First-principles data

The (112̄0) surface of Ta₃W₃Mo (R3m, rhombohedral) (9.0 Å slab) was studied in HSE06 hybrid DFT, where its density of states within about 0.2 eV of the Fermi energy equals 0.621 states/eV per atom.

The (100) surface of LaHf₂Ir₂ (I4/mmm, tetragonal) (6.7 Å slab) was studied in DFT (PBEsol), where its vacuum work function equals 3.80 eV.

Within r2SCAN+D3(BJ), Mo₂Se₃Te (P2/m, monoclinic) is found to have a formation energy of -0.63 eV/atom.

Ra₂LuMoO₆ (Fm3̄m, cubic) was studied in r2SCAN+D3(BJ), where its volume equals 14.7 Å^3/atom.

The (001) surface of Rh₄Pd (Immm, orthorhombic) (13.5 Å slab) was studied in PET-OMat-S (machine-learned potential), where its E_surf equals 2.29 J m-2.

Mn substituting for Ir in IrO2 (P42/mnm) (1 in 8) was studied in DFT (PBEsol), where its energy of substitution equals -2.44 eV.

Within DFT (PBEsol), CdHgSe₂ (Cm, monoclinic) is found to have a formation energy of -0.38 eV/atom.

W₂Ir₃RhAl₂ (I4mm, tetragonal) was studied in DFT-LDA, where its density of states within about 0.4 eV of the Fermi energy equals 0.311 states/eV per atom and its enthalpy of mixing ΔH_mix from the P4/mmm end members WRh₂Al and WIr₂Al equals -4.015 meV per atom.

The (112̄0) surface of LaAuO (R3̄m, rhombohedral) (4.1 Å slab) was studied in r2SCAN meta-GGA, where its E_vac − E_CBM equals 2.51 eV.

Within vdW-DF2, V₇Ge (Pm3̄, cubic) is found to have a density of states within about 0.4 eV of the Fermi energy of 1.060 states/eV per atom.

Cr₂ZrS₄ (C2/m, monoclinic) was studied in DFT (PBEsol), where its volume equals 17.3 Å^3/atom.

The (010) surface of InAl2As3 (Pmn21) (12.4 Å film) was studied in r2SCAN+rVV10, where its ionization potential (IP) equals 5.30 eV.

Within SevenNet-l3i5+D3(BJ) (machine-learned potential), the (001) surface of ZrTiO₄ (C2/m, monoclinic) (7.2 Å slab) is found to have an E_surf of 1.47 J m-2.

The (110) surface of Sc₃MnNi₂ (P4/mmm, tetragonal) (6.6 Å slab) was studied in DFT (PBEsol), where its vacuum work function equals 3.62 eV.

An Ir atom occupying a Nb lattice site (IrNb) in Nb₃S₄ (P6₃/m, hexagonal) (sublattice concentration 1/12) was studied in r2SCAN+rVV10 (remark: doubtful: it includes the strain energy of another functional's geometry), where its energy of substitution equals 3.34 eV.

Within PET-MAD-S 1.6 (machine-learned potential), CdHgZn₂Te₃Se (Pm, monoclinic) is found to have a B_0 of 44 GPa.

Within r2SCAN meta-GGA, the (101) surface of HfTi₃Mn₂ (P4/mmm, tetragonal) (8.6 Å slab) (remark: doubtful) is found to have a magnetic moment per atom of 0.22 Bohr magnetons per atom.

Within r2SCAN+SOC, the (110) surface of Hf₄MoPd₃ (P4/mmm, tetragonal) (11.5 Å slab) (remark: doubtful: it includes the strain energy of another functional's geometry) is found to have an E_surf of 1.85 J m-2.

Within PET-OMat-S (machine-learned potential), Y2ZrAs3 (I4/mmm) is found to have a lowest optical phonon frequency at Γ (imaginary shown as negative) of 78.69 cm⁻¹.

A neutral Al-on-Pt antisite (next to 8 Al and 2 Ir) in IrPt2CuAl8 (C222) (36-atom cell, from the pure elements) was studied in r2SCAN meta-GGA, where its energy of formation equals 1.49 eV.

Within r2SCAN meta-GGA, Ga₅Al₃Sb₈ (Cmm2, orthorhombic) is found to have a cell parameter a of 8.707 Å, a lattice constant b of 8.707 Å and a lattice constant c of 12.27 Å.

Within HSE06 hybrid DFT, the (110) surface of Sc₃Ir₂Zn (P4/mmm, tetragonal) (9.0 Å slab) is found to have a theoretical bandgap of 0.00 eV.

Within HSE06 hybrid DFT, a neutral vacancy on the Ir sublattice (VIr) (site 2 of 3) in La₂Ir₄GaSi₃ (P4̄m2, tetragonal) (supercell size: 30 atoms, reference: pure elements) (remark: doubtful: it includes the strain energy of another functional's geometry) is found to have an energy of formation of 2.86 eV.

Within revPBE0, a neutral In-on-Al antisite in In3AlP2Sb2 (Fmm2) (32-atom cell) is found to have a theoretical largest eigenvalue gap in the neighborhood of the Fermi level of 1.311 eV and a theoretical gap between the highest occupied and lowest unoccupied levels of 1.311 eV.